Compound & Symmetry & Case & Theory & Remark & Result \\
\hline
V2Pt2S6TeSe & Cm & - & rVV10 & - & density of states within about 0.4 eV of the Fermi level 0.402 states/eV per atom; spin polarisation near the Fermi level 54.86 %; largest spin moment on one atom 1.087 μB \\
EuMg$_2$Au & #63 & - & HSE06 & - & density of states within about 0.4 eV of the Fermi level 0.453 states/eV per atom; spin polarisation near the Fermi level 6.46 %; largest spin moment on one atom 6.988 μB \\
Mn$_2$Co$_3$RuSn$_2$ & #69 & - & PBEsol & - & density of states within about 0.4 eV of the Fermi level 0.600 states/eV per atom; spin polarisation near the Fermi level 42.14 %; shear modulus (Hill average) 83.57 GPa; Young's modulus (Hill average) 219.3 GPa; highest zone-centre vibration of the computed cell 305.5 cm⁻¹; largest spin moment on one atom 3.253 μB \\
Ni$_5$PtB$_6$ & #8 & - & HISS & - & density of states within about 0.4 eV of the Fermi level 0.125 states/eV per atom; energy of mixing from PtB and NiB in the R-3m structure -15.07 meV/atom \\
TiSnPt$_3$Se$_{10}$ & #156 & at 1.5 GPa & GFN1-xTB (tight binding) & - & density of states within about 0.4 eV of the Fermi level 0.740 states/eV per atom \\
NbW$_2$Mo$_9$ & #71 & +1.5% biaxial strain in the (010) plane, other dimensions held & r²SCAN+SOC & - & density of states within about 0.4 eV of the Fermi level 0.540 states/eV per atom; energy relative to the unstrained cell 13.43 meV/atom; mean in-plane stress, positive in tension 8.672 GPa \\
CdPbSb2 & I-42d & - & TASK & - & density of states within about 0.4 eV of the Fermi level 0.101 states/eV per atom \\
CaNi$_4$S$_6$O$_2$ & #166 & - & HSE03 & - & density of states within about 0.4 eV of the Fermi level 0.252 states/eV per atom; spin polarisation near the Fermi level 95.79 %; largest spin moment on one atom 1.042 μB \\
In$_2$Ga$_5$N$_4$As$_3$ & #8 & - & PBEsol & - & density of states within about 0.4 eV of the Fermi level 0.086 states/eV per atom \\
Fe$_4$AlGaB$_4$ & #12 & - & PBEsol & doubtful: it relaxed to a cell whose proportions differ from the given one's by over 8% & density of states within about 0.4 eV of the Fermi level 0.502 states/eV per atom; spin polarisation near the Fermi level -9.67 %; shear modulus (Hill average) 114.3 GPa; Young's modulus (Hill average) 292.3 GPa; highest zone-centre vibration of the computed cell 908.7 cm⁻¹; largest spin moment on one atom 1.211 μB \\
SrZn$_2$AlSi & #5 & - & rev-vdW-DF2 & - & density of states within about 0.4 eV of the Fermi level 0.232 states/eV per atom \\
SrMgAuGe$_2$ & #119 & - & HSE06 & - & density of states within about 0.4 eV of the Fermi level 0.203 states/eV per atom; highest zone-centre vibration of the computed cell 268.6 cm⁻¹ \\
Y$_2$CoRh$_2$Ge & #12 & - & WC & - & density of states within about 0.4 eV of the Fermi level 0.747 states/eV per atom \\
Ti$_8$Pb$_3$Ge & #44 & - & HISS & - & density of states within about 0.4 eV of the Fermi level 0.477 states/eV per atom \\
ZrTa$_2$Rh$_9$ & #164 & +2% uniaxial strain along [11-20] & LDA & - & density of states within about 0.4 eV of the Fermi level 0.728 states/eV per atom \\
Pt$_3$Se$_4$Te$_2$ & #12 & - & LDA & - & density of states within about 0.4 eV of the Fermi level 0.333 states/eV per atom \\
Ru$_4$AlGe$_3$ & #229 & - & PBEsol & - & density of states within about 0.4 eV of the Fermi level 0.346 states/eV per atom; shear modulus (Hill average) 95.84 GPa; Young's modulus (Hill average) 253.5 GPa; highest zone-centre vibration of the computed cell 322.1 cm⁻¹; energy of mixing from RuAl and RuGe in the Pm-3m structure -24.94 meV/atom; Poisson's ratio (Hill average) 0.323 \\
Ti$_3$Fe$_2$Pd & #123 & - & MS2 & - & density of states within about 0.4 eV of the Fermi level 0.579 states/eV per atom \\
Sc3Zr3Ru3Cu2Pt & Imm2 & - & PBEsol & - & density of states within about 0.4 eV of the Fermi level 0.663 states/eV per atom; shear modulus (Hill average) 44.66 GPa; Young's modulus (Hill average) 122.2 GPa; highest zone-centre vibration of the computed cell 268.0 cm⁻¹; energy of mixing from ScZrRuPt and ScZrRuCu in the F-43m structure -5.008 meV/atom; Poisson's ratio (Hill average) 0.368 \\
Sc$_2$SbS & #12 & - & MS1 & - & density of states within about 0.4 eV of the Fermi level 0.433 states/eV per atom \\
Ag$_2$Cu$_2$Al$_7$In & #42 & - & vdW-DF2 & - & density of states within about 0.4 eV of the Fermi level 0.339 states/eV per atom; energy of mixing from AgCuIn4 and AgCuAl4 in the P4/mmm structure 35.77 meV/atom \\
Ti$_4$Bi$_2$Sb$_5$As & #38 & - & PBEsol & - & density of states within about 0.4 eV of the Fermi level 0.457 states/eV per atom; shear modulus (Hill average) 55.66 GPa; Young's modulus (Hill average) 140.3 GPa; highest zone-centre vibration of the computed cell 281.0 cm⁻¹; energy of mixing from Ti2BiSb3 and Ti2BiAs3 in the Fmm2 structure 10.12 meV/atom; Poisson's ratio (Hill average) 0.260 \\
BaYLiAg & #139 & - & WC & - & density of states within about 0.4 eV of the Fermi level 1.004 states/eV per atom \\
TaTe & #187 & - & HSE06 & - & density of states within about 0.4 eV of the Fermi level 0.551 states/eV per atom; highest zone-centre vibration of the computed cell 210.6 cm⁻¹ \\
YSc$_3$Ge$_4$ & #8 & - & PBEsol & - & density of states within about 0.4 eV of the Fermi level 0.520 states/eV per atom; shear modulus (Hill average) 60.99 GPa; Young's modulus (Hill average) 150.6 GPa; highest zone-centre vibration of the computed cell 256.8 cm⁻¹; energy of mixing from ScGe and YGe in the Cmcm structure 23.79 meV/atom; Poisson's ratio (Hill average) 0.234 \\
Ti$_3$Mo & #74 & - & vdW-DF3-opt1 & - & density of states within about 0.4 eV of the Fermi level 1.418 states/eV per atom \\
Cu$_2$GeSTe$_2$ & #8 & - & HSE12s+SOC & - & density of states within about 0.4 eV of the Fermi level 0.161 states/eV per atom \\
Ti$_6$Nb$_3$NiPd$_2$ & #65 & +2.25% shear strain between [100] and [001] & HSE06 & - & density of states within about 0.4 eV of the Fermi level 0.744 states/eV per atom; energy relative to the unstrained cell 1.683 meV/atom; shear stress 1.477 GPa \\
Hf$_2$Ru & #123 & - & PBEsol & - & density of states within about 0.4 eV of the Fermi level 0.729 states/eV per atom \\
MnP-type platinum monogermanide & #62 & - & r2SCAN & - & density of states within about 0.4 eV of the Fermi level 0.257 states/eV per atom \\
CoCu2 & P-3m1 & - & r2SCAN & - & density of states within about 0.4 eV of the Fermi level 0.562 states/eV per atom; spin polarisation near the Fermi level -45.34 %; highest zone-centre vibration of the computed cell 272.7 cm⁻¹; largest spin moment on one atom 1.886 μB \\
Pd$_2$B & #58 & - & AM05 & - & density of states within about 0.4 eV of the Fermi level 0.271 states/eV per atom \\